DFT results

Compound  Space group  System  Functional  Remark  Energy of the A-step island minus the B-step island's [meV]  Energy of the A-step island minus the B-step island's (per atomic spacing of perimeter) [meV]
Co  P63/mmc  triangular Co islands of 10 atoms on the (0001) surface, one monolayer in height, in registry with no stacking fault, not reconstructed, 6×6 periodic cell, perimeter of type A steps (square microfacets) for one and type B steps (triangular microfacets) for the other  r²SCAN+rVV10 on rescaled PBEsol geometries  not checked against measurements; includes the corners and the periodic images  289  21.6